According to DFT (PBEsol), CCrTaW in No. 164 has a density of states N(E) averaged over approximately E_F ± 0.2 eV of 0.798 states/eV per atom.